Computed values

| Formula | Symmetry | Case | Theory | Remark | Result |
|---|---|---|---|---|---|
| Ir5Rh3 | P4/mmm, no. 123 | - | DFT-PBEsol | - | incompressibility 354 GPa |
| In2SbBi | P-4m2, no. 115 | indium-site aluminum (Al_In), substitution level 1/16 | DFT-r2SCAN | - | lattice parameter along the a axis 4.684 Å; c-axis lattice parameter 6.645 Å; average distance from the dopant site to its 4 nearest neighbors 2.742 Å; lattice volume change on a per-atom basis -1.124 % |
| Nb2WSi2 | P4/mbm, no. 127 | (100) surface plane, d_slab = 9.8 Å | DFT-r2SCAN | - | E_surf 2.52 J/m2 |
| MnAu4Ag | P4/mmm, no. 123 | (101) surface plane, d_slab = 9.4 Å | DFT-PBEsol | not the ground state | magnetic moment per atom 0.69 μ_B/atom |
| Rb3As2 | C2/c, no. 15 | (110) surface plane, d_slab = 6.3 Å | DFT-PBEsol | - | E_surf 0.13 J/m2 |
| Ga5P3As2 | Cm, no. 8 | (010) surface plane, d_slab = 5.9 Å | r²SCAN+D3(BJ)-ATM | doubtful: it includes the strain energy of another functional's geometry | E_surf 0.99 J/m2 |
| Au2Ag8In | C2/m | (001) surface, 12.5 Å film | AM05 | - | density of states N(E) averaged over approximately EF ± 0.2 eV 0.265 states/eV per atom |
| NbSn3S8 | - | Sb substituting for Nb in a sheet, 1 in 4 | DFT-PBEsol | - | substitution energy E_sub 1.81 eV |
| Nb5Au2 | I4/mmm, no. 139 | neutral vacancy on the gold sublattice (V_Au), 35 atoms per supercell | vdW-DF2 | - | density of states N(E) averaged over approximately EF ± 0.4 eV 0.954 states/eV per atom |
| Zr3CrO | Cmcm, no. 63 | - | WC | - | density of states N(E) averaged over approximately EF ± 0.4 eV 0.939 states/eV per atom |
| In2PSb | Amm2, no. 38 | (110) surface plane, d_slab = 6.4 Å | DFT-HSE06 | - | density of states N(E) averaged over approximately EF ± 0.2 eV 0.327 states/eV per atom |
| ULa2O6 | P-3m1, no. 164 | (11-20) surface plane, d_slab = 5.9 Å | BLYP | - | E_surf 0.50 J/m2 |
| HfTiRu | Cmcm | - | DFT-r2SCAN | - | density of states N(E) averaged over approximately EF ± 0.4 eV 0.940 states/eV per atom; mixing energy relative to Hf2Ru and Ti2Ru in the I4/mmm structure 29.10 meV/atom |
| Ti4Fe3Pd | P4/mmm, no. 123 | neutral titanium on the iron site (Ti_Fe) (site 2 of 3), 32 atoms per supercell | r²SCAN+rVV10 | doubtful | density of states N(E) averaged over approximately EF ± 0.4 eV 0.739 states/eV per atom; electron spin polarization in an energy window around EF 4.31 %; total spin moment ms of the cell 7.106 Bohr magnetons; maximum local spin moment 1.918 Bohr magnetons |
| In4Ga4SSe7 | Cm, no. 8 | neutral vacancy on the indium sublattice (V_In) (site 2 of 4), 48 atoms per supercell | rVV10 | doubtful: it relaxed to a cell whose proportions differ from the given one's by over 8% | calculated E_LUMO − E_HOMO 0.000 eV |
| PbSnSTe | P-1, no. 2 | tellurium-site iodine (I_Te) (next to 4 Pb and 2 Sn), substitution level 1/8 | DFT-PBEsol | doubtful | substitution energy E_sub -0.21 eV |